Calculated properties

We ran rev-vdW-DF2 on neutral Ge_i in Ba2Ag4Sn3Ge [P-4m2] (30-atom cell, from the pure elements) (remark: doubtful: it includes the strain energy of another functional's geometry) and found that its formation energy E_f is 1.88 eV.